r²SCAN on r²SCAN+rVV10 geometries predicts that a Hf atom (bonded to 4 N, and to F of the surface) of intact adsorbed Hf(NMe2)4 on amorphous HfO2 surface at a coverage of 6.7 F atoms per nm² (surface coverage 0.84 nm⁻²) (remark: one small patch, and a learned potential made the glass; the surface is metastable, as it has a lower form) has a Bader charge of Hf (ground state) of 2.38 e, a Bader charge of Hf (with the core hole, counting its charge) of 2.38 e and an adsorbate's gain of Bader electrons with the core hole (which overstates the charge transfer) of 0.14.